Task: estimate the optB88-vdW//rev-vdW-DF2 result for CH3NHCH2CH2N(CH3)CH3 on Ni/Si-terminated NiSi(111) (remark: the same calculation in rev-vdW-DF2 missed its lab check on binding energies).
Answer: ΔG_ads (harmonic approximation, 200 °C, 10 Pa) -0.27 eV, ΔG_ads (harmonic approximation, 300 °C, 10 Pa) 0.05 eV and ΔG_ads (harmonic approximation, 400 °C, 10 Pa) 0.36 eV

Task: estimate the transition-state theory with Eckart tunneling on PW6B95-D3(BJ)//ωB97X-D3(BJ) result for the gas-phase reaction Si(CH3)3(OCH3) + SiH(OSiH3)3 → Si(CH3)3(Si(OSiH3)3) + CH3OH (second reactant: a molecular model of a hydride; surface modeled: silica) (remark: not checked against measurements).
Answer: log10(k_∞/cm³ molecule⁻¹ s⁻¹) at 100 °C -53.2, log10(k_∞/cm³ molecule⁻¹ s⁻¹) at 200 °C -45.3, log10(k_∞/cm³ molecule⁻¹ s⁻¹) at 300 °C -40.1 and log10(k_∞/cm³ molecule⁻¹ s⁻¹) at 400 °C -36.4

Task: estimate the ωB97X-D3(BJ) result for gaseous GaMe2(hfac)⁺ (doublet, cation of: (hexafluoroacetylacetonato)dimethylgallium).
Answer: highest Hirshfeld-integrated spin density on a single methyl ligand 0.69 and Hirshfeld spin population on the hexafluoroacetylacetonato ligand 0.06

Q: What does B2GP-PLYP-D3(BJ)//ωB97X-D3(BJ) give for the gas-phase dissociative ionization e⁻ + Ta(NH2) → Ta⁺ + NH2 + 2 e⁻ (remark: not checked against measurements; spin-contaminated; an atom's spin-orbit lowering may be too small)?
A: The minimum energy thermochemically required for the reaction at 0 K is 11.52 eV.

Q: What does r2SCAN-D4//ωB97X-D3(BJ) give for the dissociative (e,2e) reaction of gas-phase VO2F leading to neutral VO2 and the F⁺ ion (remark: not checked against measurements)?
A: The minimum energy thermochemically required for the reaction at 0 K is 23.39 eV.

Task: estimate the r2SCAN+rVV10//rev-vdW-DF2 result for the reaction MoO2Cl2* + Si* → MoO2Cl* + SiCl* on Si-terminated hexagonal MoSi2(10-11) (remark: the same calculation in rev-vdW-DF2 missed its lab check).
Answer: activation energy E_a (reference: reactants adsorbed separately) 1.24 eV

Q: What does HSE06 on r2SCAN geometries give for interstitial H (charge 0; as H on metal; nearest metals Zn at 1.7 Å, Zn at 2.0 Å, Ga at 2.7 Å, Zn at 2.9 Å and In at 3.2 Å) in am-InGaZnO4 (remark: not checked against measurements; a learned potential made the glass; this form is never the stable one in HSE06)?
A: The standard deviation of the full EPR spectrum due to In, Ga and H hyperfine splittings is 17.9 mT, the residual In, Ga and H hyperfine-induced ESR width without the dominant nucleus (SD of the full spectrum about its centre) is 4.4 mT and the effective fraction of the ~170-atom cell over which the spin is delocalised (participation ratio) is 0.032.

Q: What does binary-encounter-Bethe (BEB) theory on Hartree-Fock orbitals with an ωB97M-V threshold give for gaseous TaCl5(NCMe) (name: (acetonitrile)pentachlorotantalum) (remark: not checked against measurements; its ionization threshold is unsure; Hartree-Fock's electronic state may differ from DFT's)?
A: The peak electron-impact total ionization cross section (TICS) is 24.7 Å² and the incident electron energy at maximum ionization cross section is 74 eV.

Q: What does r2SCAN-D4//ωB97X-D3(BJ) give for the gas-phase ligand exchange Al(CH3CH(CH3)O)(CH3)2 + Si2H6 → AlH(CH3CH(CH3)O)(CH3) + CH3SiH2SiH3 (remark: not checked against measurements)?
A: The activation enthalpy at 298 K relative to the separated reactants on the singlet surface is 85.8 kJ/mol.

Q: What does r²SCAN give for CeO2 [Fm-3m] (fluorite-type structure, in tension along [111], other stresses relaxed)?
A: The Cauchy stress at 1% tensile strain is 1.46 GPa, the Cauchy stress at 2.5% tensile strain is 3.49 GPa, the Cauchy stress at 5% tensile strain is 6.40 GPa, the Cauchy stress at 7.5% tensile strain is 8.62 GPa, the Cauchy stress at 10% tensile strain is 10.2 GPa and the Cauchy stress at 12.5% tensile strain is 11.1 GPa.

Q: What does CCSD(T)//ωB97X-D3(BJ) give for gaseous BH(PH3) (name: hydrido(phosphine)boron) (remark: not checked against measurements; spin-contaminated)?
A: The vertical electron affinity EA_v is 0.07 eV.

Task: estimate the scalar-relativistic MP2 result for the silicon–silver neutral-atom pair in isolation (most stable electronic state found, E = 0 for the dissociated atoms) (remark: not checked against measurements).
Answer: energy relative to the separated atoms at R = 1.2 Å 38.72 eV, energy relative to the separated atoms at R = 1.3 Å 24.18 eV, energy relative to the separated atoms at R = 1.4 Å 14.90 eV, energy relative to the separated atoms at R = 1.5 Å 8.782 eV, energy relative to the separated atoms at R = 1.6 Å 4.770 eV and energy relative to the separated atoms at R = 1.8 Å 0.421 eV

Task: estimate the a collision-limit estimate on ωB97M-V//PBE0-D3(BJ) result for the gas-phase reaction LaCp2(iBu) → LaCp2 + iBu (remark: not checked against measurements).
Answer: maximum possible log10 k∞ at 200 °C, k∞ in s⁻¹ -11.1, maximum possible log10 k∞ at 300 °C, k∞ in s⁻¹ -5.8 and maximum possible log10 k∞ at 400 °C, k∞ in s⁻¹ -2.0

Q: What does DD-PBE0 on HSE06 geometries give for a H_i-F_O pair in baddeleyite-type HfO2 (charge -1, spin 1/2, on the O site with 3 Hf at a mean 2.08 Å, about C1 symmetry, nucleus: Hf with 7 O at 2.07 to 2.30 Å, 3.25 Å from the atom with the most spin) (remark: hardly checked against measurements for such a metal; this charge is never the stable one; the orbital term is left out, and may be large; the isotropic part lacks core polarization)?
A: The isotropic component of the ¹⁷⁷Hf hyperfine tensor is -12.2 MHz and the axial hyperfine constant b of hafnium-177 with A∥ = a + 2b is 5.87 MHz.

Task: estimate the r2SCAN-D4//ωB97X-D3(BJ) result for the gas-phase reaction Ru(C2H5)Cp(CO)2 + Si(NH2)4 → Ru(NHSi(NH2)3)(C2H5)(CO)2 + CpH (second reactant: a molecular model of an amino group; surface modeled: silicon nitride) (remark: not checked against measurements; the saddle lies below the separated products; another of the model's groups binds in the highest saddle, which may lie too low).
Answer: activation enthalpy at 298 K relative to the separated reactants on the singlet surface 67.0 kJ/mol

Task: estimate the HSE result for substitutional N on the O site in amorphous In-Zn-O (In:Zn = 1:1) (O site coordinated by two Zn (1.96, 2.22 Å) and two In (2.09, 2.14 Å) in the pristine host) (remark: a learned potential made the glass; not checked against measurements, and a related check on crystals missed; one site in one model).
Answer: reaction energy ΔE for V_O (charge 0) + ½N2 → filled site (charge -1) with E_F at the conduction band minimum (negative if favourable) 1.17 eV and reaction energy ΔE for V_O (charge +2) + ½N2 → filled site (charge -1) with E_F at the conduction band minimum (negative if favourable) 1.94 eV

Task: estimate the r2SCAN-D4//ωB97X-D3(BJ) result for the gas-phase ion-pair formation e⁻ + ZnCl(NEt2) → ZnCl⁻ + NEt2⁺ (rearranged) + e⁻ (remark: not checked against measurements).
Answer: minimum energy thermochemically required for the reaction at 0 K 6.00 eV

Q: What does B3LYP-D4/C-PCM give for the first intermediate in the cleavage of the Si–N bond of the SiCN cluster model Si(CH3)(NH2)2-NHSiH3 by HF in aqueous solution (3 further explicit waters, etchant at 1 mol/L, associative path; at this point: adduct)?
A: The Si–N distance to the leaving group is 1.744 angstrom, the d(Si–O) of the new bond is 1.833 angstrom and the ∠(new bond, bond to LG) is 91 deg.

Q: What does r²SCAN give for a V_Ga center in wurtzite GaN (charge -3, atom: N with 3 Ga at 1.84 to 1.85 Å, 2.1 Å from the defect)?
A: The QTAIM atomic charge of N in the ground state is -1.58 e and the change in N Bader charge relative to the perfect crystal is 0.03 e.

Task: estimate the r²SCAN result for hexagonal CaPdPb [P-62m, no. 189] (cell and coordinates from the r²SCAN meta-GGA).
Answer: G/A (ballistic) across (0001) 0.360 ×10¹⁵ S/m², G/A (ballistic) across (10-10) 0.322 ×10¹⁵ S/m², G/A (ballistic) across (11-20) 0.325 ×10¹⁵ S/m² and G/A (ballistic) across (10-11) 0.383 ×10¹⁵ S/m²

Q: What does PBEsol on HSE06 geometries give for a regular Si-Si bond with added F (charge -1; 1.2 Å into the Si from the interface; nearest its centre are F at 0.5 Å, Si at 2.1 Å and O at 2.5 Å) in a stack of model of the nitrided Si(001)–SiO2 interface (remark: atoms' shifts narrowly missed their lab check; one small model of the interface; atoms move off their sites)?
A: The defect-induced Si 2p BE shift in the initial-state approximation (one atom, 4.7 Å from the defect center) is -0.55 eV, the defect-induced Si 2p BE shift in the initial-state approximation (one atom, 4.8 Å from the defect center) is -0.52 eV, the defect-induced O 1s BE shift in the initial-state approximation (one atom, 4.8 Å from the defect center) is -0.22 eV, the defect-induced Si 2p BE shift in the initial-state approximation (one atom, 5.3 Å from the defect center) is -0.51 eV and the defect-induced Si 2p BE shift in the initial-state approximation (one atom, 5.6 Å from the defect center) is -0.43 eV.

Q: What does GGA-PBEsol give for sodium- and indium-codoped wurtzite ZnO, with 4.17% and 4.17% of cation sites occupied, respectively (zero pressure, one Zn44Na2In2O48 SQS) (remark: not checked against measurements)?
A: The unit-cell edge length a is 3.258 angstrom and the lattice constant c is 5.235 angstrom.

Task: estimate the RPBE//rev-vdW-DF2 result for the reaction Al(CH3CH(CH2)CH3)2(EtCp)* → Al(CH3CH(CH2)CH3)(EtCp)* + CH3CH(CH2)CH3* on Al/Ni-terminated NiAl(110).
Answer: apparent activation energy relative to the gas-phase reactant 1.12 eV

Task: estimate the scalar-relativistic r2SCAN result for the strontium–gold neutral-atom pair in isolation (lowest state identified, spin-unrestricted SCF).
Answer: excess of α over β electrons at an interatomic distance of 0.8 Å 1, excess of α over β electrons at an interatomic distance of 0.9 Å 1, excess of α over β electrons at an interatomic distance of 1 Å 1, excess of α over β electrons at an interatomic distance of 1.1 Å 1, excess of α over β electrons at an interatomic distance of 1.2 Å 1 and excess of α over β electrons at an interatomic distance of 1.3 Å 1